mTASK predicts that a (11-20) slab of Al5P3AsSb (space group #160) (film 4.0 angstroms in thickness) has an electron affinity of 2.90 eV. DFT-r2SCAN gives a Fe(Mg) center in Mg2InCr3S8 (space group #166) (on 1 of 4 sublattice sites) (remark: not the ground state) a net spin moment of the cell of 22 μB and a largest spin moment on one atom of 3.402 μB. r²SCAN+D3(BJ) gives AgC4N3 (space group Ima2) a volume of 15.0 Å³/atom. DFT-HSE06 gives the (10-10) surface of TiCu2 (space group P63/mmc) (8.3 Å film) a work function of 3.66 eV. PET-OMAD-S (machine-learned potential) predicts that Ga5N3S3 (space group Pmm2) has a shear modulus (Hill average) of 62.96 GPa, a Young's modulus (Hill average) of 156.4 GPa, a highest zone-centre vibration of the computed cell of 618.3 cm⁻¹, a Poisson's ratio (Hill average) of 0.242, a longitudinal speed of sound in a polycrystal of 6.114 km/s and a transverse speed of sound in a polycrystal of 3.568 km/s. DFT-HSE06 gives a (010) slab of Ba2PtSi (space group #38) (film 10.1 angstroms in thickness) a calculated band gap of 0.00 eV. DFT (LDA) gives a (010) slab of Ag2Cu3In (space group #8) (film 4.6 angstroms in thickness) a work function of 4.60 eV. EAM (force field) gives a (001) slab of Ni4Al (space group #87) (film 7.1 angstroms in thickness) a surface energy of 2.11 J/m2. DFT-r2SCAN gives a (100) slab of HfTi2Al2 (space group #127) (film 3.7 angstroms in thickness) a work function of 4.10 eV. DFT (LDA) predicts that a (11-20) slab of potassium hexafluoroplatinate(V) (KPtF6) (space group #148) (film 7.4 angstroms in thickness) (remark: doubtful: it includes the strain energy of another functional's geometry) has a surface energy of 0.29 J/m2. DFT-r2SCAN gives the (110) surface of Sr2MgZn (space group Fm-3m) (11.2 Å film) a surface energy of 0.52 J/m2. DFT-PBEsol gives MgYNi2Ga2 (space group P-3m1) a bulk modulus of 101 GPa. DFT (LDA) predicts that Cd substituting for Si in 1T-SiTe2 (space group P-3m1) (1 in 9) (remark: doubtful) has a density of states within about 0.4 eV of the Fermi level of 0.431 states/eV per atom. vdW-DF gives a P(Te) center in chalcopyrite silver indium telluride (on 1 of 16 sublattice sites) (remark: doubtful: it includes the strain energy of another functional's geometry) a substitution energy of 1.08 eV. DFT-r2SCAN predicts that Y substituting for Nb in Nb3Au (space group Pm-3n) (1 in 24) has a lattice constant a of 5.245 Å, a mean distance from the doped site to its 14 nearest neighbours of 3.112 Å and a change in volume per atom of 1.589 %. HISS+SOC predicts that La3AuS6 (space group #2) has a calculated band gap of 2.08 eV.